Computed values

formula & symmetry & theory & energy of mixing from MgHfCuZn and MgHfAgZn in the F-43m structure [meV/atom] \\
\hline
Mg₂Hf₂CuAgZn₂ & P4̄m2, #115 & r2SCAN & -0.048 \\